Simulation summary

1. Ba6AgN2 (space group C2/m): r²SCAN+rVV10 electric field gradient Vzz at Ag -5.87 ×10²¹ V/m², η of the EFG at Ag 0.64, electric field gradient Vzz at N 1.13 ×10²¹ V/m², η of the EFG at N 0.92, unsigned quadrupole coupling constant (QCC) of N 0.558 MHz, highest N NQR frequency 0.547 MHz
2. Ni3Pt4Sb (space group I4/mmm): DFT (r2SCAN) electric field gradient Vzz at Pt -11.5 ×10²¹ V/m², η of the EFG at Pt 0.62
3. tetragonal intermetallic Cr2CoPt9 (space group P4/mmm): DFT (r2SCAN) electric field gradient Vzz at Co -1.27 ×10²¹ V/m², unsigned quadrupole coupling constant (QCC) of Co 12.9 MHz, highest Co NQR frequency 2.77 MHz
4. cubic rubidium neptunium sulfide RbNpS3 (space group Pm-3m): r²SCAN+rVV10 electric field gradient Vzz at Rb 0.00 ×10²¹ V/m², electric field gradient Vzz at Np 0.00 ×10²¹ V/m², electric field gradient Vzz at S -2.99 ×10²¹ V/m², η of the EFG at S 0.00, unsigned quadrupole coupling constant (QCC) of S 5.01 MHz, highest S NQR frequency 2.51 MHz
5. monoclinic intermetallic Ca3PtAu3 (space group C2/m): DFT (r2SCAN) electric field gradient Vzz at Pt 13.2 ×10²¹ V/m², η of the EFG at Pt 0.91
6. NiPtAg2 (space group P4mm): DFT (r2SCAN) electric field gradient Vzz at Pt 4.06 ×10²¹ V/m², η of the EFG at Pt 0.00
7. FrRb2HgF6 (space group P21/c): DFT (r2SCAN) electric field gradient Vzz at Hg -19.1 ×10²¹ V/m², η of the EFG at Hg 0.11, unsigned quadrupole coupling constant (QCC) of Hg 179 MHz, highest Hg NQR frequency 89.5 MHz
8. rhombohedral calcium iridium silicide CaIr3Si7 (space group R-3c): DFT (r2SCAN) electric field gradient Vzz at Ir -5.27 ×10²¹ V/m², η of the EFG at Ir 0.95
9. tetragonal intermetallic MnIr2Pt (space group P4/mmm): DFT (r2SCAN) electric field gradient Vzz at Mn 1.25 ×10²¹ V/m², electric field gradient Vzz at Ir -5.16 ×10²¹ V/m², η of the EFG at Ir 0.24
10. triclinic intermetallic Pd5Pt2Ag2 (space group P-1): DFT (r2SCAN) electric field gradient Vzz at Pt -3.68 ×10²¹ V/m², η of the EFG at Pt 0.20
11. orthorhombic calcium magnesium nitride Ca4MgN (space group Cmcm): r²SCAN+rVV10 electric field gradient Vzz at Mg 0.49 ×10²¹ V/m², η of the EFG at Mg 0.33, unsigned quadrupole coupling constant (QCC) of Mg 2.34 MHz, highest Mg NQR frequency 0.687 MHz
12. tetragonal BaIr2BP (space group I4mm): DFT (r2SCAN) electric field gradient Vzz at Ir 15.2 ×10²¹ V/m², η of the EFG at Ir 0.80
13. hexagonal intermetallic Hf3Pt2CuZn3 (space group P-62m): DFT (r2SCAN) electric field gradient Vzz at Hf 16.3 ×10²¹ V/m², η of the EFG at Hf 0.23, unsigned quadrupole coupling constant (QCC) of Hf 1327 MHz, highest Hf NQR frequency 283 MHz, electric field gradient Vzz at Pt 36.5 ×10²¹ V/m², η of the EFG at Pt 0.00
14. PdAg2Au (space group P4/mmm): DFT (r2SCAN) electric field gradient Vzz at Au 8.84 ×10²¹ V/m², η of the EFG at Au 0.00, unsigned quadrupole coupling constant (QCC) of Au 117 MHz, highest Au NQR frequency 58.5 MHz
15. monoclinic K2AuPO4 (space group P2_1/m): DFT (r2SCAN) electric field gradient Vzz at Au 32.4 ×10²¹ V/m², η of the EFG at Au 0.99, unsigned quadrupole coupling constant (QCC) of Au 429 MHz, highest Au NQR frequency 247 MHz
16. monoclinic intermetallic Ba2AuIn (space group P2_1/m): DFT (r2SCAN) electric field gradient Vzz at Au -42.1 ×10²¹ V/m², η of the EFG at Au 0.22, unsigned quadrupole coupling constant (QCC) of Au 557 MHz, highest Au NQR frequency 281 MHz
17. rhombohedral intermetallic Ca3Ni8Au (space group R3m): DFT (r2SCAN) electric field gradient Vzz at Au -0.39 ×10²¹ V/m², η of the EFG at Au 0.00, unsigned quadrupole coupling constant (QCC) of Au 5.16 MHz, highest Au NQR frequency 2.58 MHz
18. orthorhombic silver mercury bromide AgHgBr3 (space group Cmc2_1): r²SCAN+rVV10 electric field gradient Vzz at Hg -23.5 ×10²¹ V/m², η of the EFG at Hg 0.21, unsigned quadrupole coupling constant (QCC) of Hg 219 MHz, highest Hg NQR frequency 111 MHz
19. tetragonal intermetallic TiTaPdAu (space group P4mm): DFT (r2SCAN) electric field gradient Vzz at Au -20.3 ×10²¹ V/m², η of the EFG at Au 0.00, unsigned quadrupole coupling constant (QCC) of Au 269 MHz, highest Au NQR frequency 134 MHz
20. monoclinic intermetallic Pd4Pt2Sn (space group C2/m): DFT (r2SCAN) electric field gradient Vzz at Pt 2.98 ×10²¹ V/m², η of the EFG at Pt 0.50
21. SrAuAs (space group P63/mmc): DFT (r2SCAN) electric field gradient Vzz at Au 45.4 ×10²¹ V/m², η of the EFG at Au 0.00
22. orthorhombic intermetallic YScPdPt (space group Amm2): DFT (r2SCAN) electric field gradient Vzz at Pt 16.3 ×10²¹ V/m², η of the EFG at Pt 0.49
23. monoclinic intermetallic Ba6RhAu (space group C2/m): r²SCAN+rVV10 electric field gradient Vzz at Au 5.33 ×10²¹ V/m², η of the EFG at Au 0.21, unsigned quadrupole coupling constant (QCC) of Au 70.5 MHz, highest Au NQR frequency 35.5 MHz
24. orthorhombic intermetallic Ca2LaIr (space group Pnma): DFT (r2SCAN) electric field gradient Vzz at La 3.80 ×10²¹ V/m², η of the EFG at La 0.09